Simulation summary

According to PW91, Ge₂Sn₃SiN₈ (Cm) (remark: doubtful: it includes the strain energy of another functional's geometry) has an excess enthalpy over a mechanical mixture of R3m GeSi₂N₄ and R3m GeSn₂N₄ of 58.41 meV per atom.